Calculated properties

* SrBi₂O₆ (P6₃/mcm, hexagonal): HSE electronic permittivity 3.77, refractive index 1.94, birefringence 0.290, reflectance below the gap 0.102, electronic polarisability 16.7 Å³ per formula unit
* La₃AlVSe₇ (P6₃, hexagonal): r2SCAN+rVV10 isochoric specific heat at 298 K 0.271 J/(g K)
* Cs₂Te₃ (Cmc2₁, orthorhombic): r2SCAN+rVV10 and r2SCAN elastic constant (C11) 24.7 GPa, elastic constant (C12) 11.0 GPa, elastic constant (C13) 7.9 GPa, elastic constant (C22) 22.9 GPa, elastic constant (C23) 8.4 GPa, elastic constant (C33) 22.2 GPa
* Na₂PdSe₂ (Cmc2₁, orthorhombic): r²SCAN (remark: signs depend on the cell's orientation) ions' part of the Pockels coefficient (r51) -0.64 pm/V, ions' part of the Pockels coefficient (r33) 2.97 pm/V, ions' part of the Pockels coefficient (r13) 0.21 pm/V, ions' part of the Pockels coefficient (r42) 0.15 pm/V, ions' part of the Pockels coefficient (r23) -1.16 pm/V
* lanthanum orthotantalate (P2/c, monoclinic): r²SCAN computed least direct gap 4.69 eV, computed band gap with spin-orbit coupling 4.42 eV
* Ba₃Sc₂O₆ (I4/mmm, tetragonal), temperature: 600 K: r²SCAN lattice thermal conductivity (a) 2.6 W/(m K), lattice thermal conductivity (b) 2.6 W/(m K), lattice thermal conductivity (c) 1.9 W/(m K)
* wurtzite-stannite Cu₂MnSiSe₄: r²SCAN rms displacement along one axis at 0 K (Cu) 0.054 Å, rms displacement along one axis at 0 K (Mn) 0.052 Å, rms displacement along one axis at 0 K (Si) 0.049 Å, rms displacement along one axis at 0 K (Se) 0.043 Å
* TlHgAsS₃ (Cmce, orthorhombic), temperature: 300 K: r2SCAN+rVV10 frequency below which heat is carried in 100 nm grains (50%) 24 cm-1, frequency below which heat is carried in 100 nm grains (90%) 119 cm-1
* BaAg₂SiTeSe₃ (P1, triclinic): HSE electronic permittivity 6.69, refractive index 2.59, birefringence 0.224, reflectance below the gap 0.196, electronic polarisability 33.9 Å³ per formula unit
* NaTlO₂ (R3̄m, rhombohedral): r²SCAN rms displacement along one axis at 0 K (Na) 0.064 Å, rms displacement along one axis at 0 K (Tl) 0.031 Å, rms displacement along one axis at 0 K (O) 0.059 Å
* La₅AgSe₈ (I4̄, tetragonal), mobile holes (h⁺): HSE06+SOC Seebeck coefficient at 300 K (doping 1e+18 per cm³) 631 μV/K, Seebeck coefficient at 300 K (doping 1e+19 per cm³) 433 μV/K, Seebeck coefficient at 300 K (doping 1e+20 per cm³) 240 μV/K, Seebeck coefficient at 300 K (doping 1e+21 per cm³) 71 μV/K
* Zr₃O₃N₂ (Cmcm, orthorhombic), electron transport: HSE06+SOC highest power factor over relaxation time (300 K) 11 ×10¹⁰ W/(m K² s), highest power factor over relaxation time (600 K) 28 ×10¹⁰ W/(m K² s), highest power factor over relaxation time (900 K) 43 ×10¹⁰ W/(m K² s)
* CaMg(TeO₃)₂ (C2/c, monoclinic): r²SCAN electronic permittivity 3.25, ionic permittivity 5.42, refractive index 1.80, birefringence 0.089, reflectance below the gap 0.082, electronic polarisability 16.9 Å³ per formula unit
* CaNiCu (Imma, orthorhombic): r²SCAN phonon-limited resistivity at 300 K 15.0 μΩ cm
* K₅ThF₉ (Cmc2₁, orthorhombic): r²SCAN strongest infrared line 339 cm-1, strongest infrared line's intensity 393 km/mol, total infrared intensity 2909 km/mol, highest polar longitudinal frequency 465 cm-1
* Ag(C₄H₄N₂)(NO₂) (C2/c, monoclinic), electron transport: HSE06+SOC Seebeck coefficient at 600 K (doping 1e+18 per cm³) -653 μV/K, Seebeck coefficient at 600 K (doping 1e+19 per cm³) -456 μV/K, Seebeck coefficient at 600 K (doping 1e+20 per cm³) -266 μV/K, Seebeck coefficient at 600 K (doping 1e+21 per cm³) -120 μV/K
* NbOI3 (C2): r2SCAN+rVV10 and r2SCAN strongest infrared line 576 cm-1, strongest infrared line's intensity 3700 km/mol, total infrared intensity 4481 km/mol, highest polar longitudinal frequency 727 cm-1
* InGeTe3 (R-3): r2SCAN+rVV10 rms displacement at 298 K (In, c) 0.169 Å, rms displacement at 298 K (In, perpendicular to c) 0.120 Å, rms displacement at 298 K (Ge, c) 0.146 Å, rms displacement at 298 K (Ge, perpendicular to c) 0.103 Å, rms displacement at 298 K (Te, c) 0.139 Å, rms displacement at 298 K (Te, perpendicular to c) 0.114 Å
* chalcopyrite BeGeP₂, mobile holes (h⁺): r2SCAN+SOC (remark: The undoped crystal's own electrons and holes change the coefficient by 10 μV/K or more up to 10¹⁸ per cm³ at 900 K, and the second set's often at heavier doping and lower temperature too. Those values hang on the gap, and on giving electrons and holes the same relaxation time. r2SCAN usually makes a gap too narrow. HSE06 gives these bands a gap of 1.58 eV) Seebeck coefficient at 600 K (doping 1e+18 per cm³) 611 μV/K, Seebeck coefficient at 600 K (doping 1e+19 per cm³) 414 μV/K, Seebeck coefficient at 600 K (doping 1e+20 per cm³) 226 μV/K, Seebeck coefficient at 600 K (doping 1e+21 per cm³) 76 μV/K
* NiAs₂O₆ (P3̄1m, trigonal): r2SCAN+U and HSE06 highest polar longitudinal frequency 781 cm-1
* MgHgS2 (Pmc21): r²SCAN volume 24.3 Å³/atom
* CuMnIn₂Te₄ (I4̄2m, tetragonal): r2SCAN+rVV10 rms displacement at 298 K (Cu, c) 0.171 Å, rms displacement at 298 K (Cu, perpendicular to c) 0.159 Å, rms displacement at 298 K (Mn, c) 0.167 Å, rms displacement at 298 K (Mn, perpendicular to c) 0.153 Å, rms displacement at 298 K (In, c) 0.162 Å, rms displacement at 298 K (In, perpendicular to c) 0.167 Å
* Fe2CoGe (F-43m), at 300 K: r²SCAN (remark: metallic, and in good metals electrons carry most of the heat; the lattice part leaves out scattering by electrons, so may be too high) electronic thermal conductivity by Wiedemann Franz at 300 K (PBEsol) 56 W/(m K), lattice thermal conductivity 17 W/(m K), isotopically pure lattice thermal conductivity 17 W/(m K), lattice thermal conductivity in 100 nm grains 14 W/(m K), lattice thermal diffusivity 5.1 mm²/s, isochoric heat capacity 3.29 MJ/(m³ K), heat capacity weighted anharmonic linewidth percent of frequency 0.84
* BeCdGe2As4 (I-4), holes: r2SCAN+SOC (remark: The undoped crystal's own electrons and holes change the coefficient by 10 μV/K or more up to 10¹⁸ per cm³ at 600 K and up to 10¹⁹ at 900 K, and the second set's often at heavier doping and lower temperature too. Those values hang on the gap, and on giving electrons and holes the same relaxation time. r2SCAN usually makes a gap too narrow. HSE06 gives these bands a gap of 0.91 eV) highest power factor over relaxation time (300 K) 9.0 ×10¹⁰ W/(m K² s), highest power factor over relaxation time (600 K) 33 ×10¹⁰ W/(m K² s), highest power factor over relaxation time (900 K) 63 ×10¹⁰ W/(m K² s)